DFT results

Compound  Space group  Case  Theory  Remark  Result
(100) CsMgBi surface  P4/nmm, tetragonal  10.0 Å film  PBEsol  -  electron affinity 2.6 eV
MgLa2Pd2  P4/mbm, tetragonal  -  r²SCAN+SOC  -  density of states within about 0.4 eV of the Fermi level 0.666 states/eV per atom
(110) ScNbO4 surface  C2/m, monoclinic  3.7 Å film  HISS+SOC  doubtful: it includes the strain energy of another functional's geometry  surface energy 0.7 J/m2
Mg2Ir5CuB2  P4/mbm, tetragonal  Pt replacing Ir (Pt_{Ir}) (4-fold site), 1 in 20  HSE06  -  substitution energy -0.1 eV